Calculated properties

crystal, theory, vertical offset of Pd above the highest atoms of the clean substrate [Å], Pd offset from the lattice site [Å], Pd–Mo NN distance [Å], atoms-in-molecules (AIM) charge of palladium [e], maximum displacement of the host atoms [Å]
Pd-doped stepped Mo(321) (one dopant atom on the Mo site 0.7 Å below the surface), rev-vdW-DF2, -0.71, 0.05, 2.66, -0.75, 0.13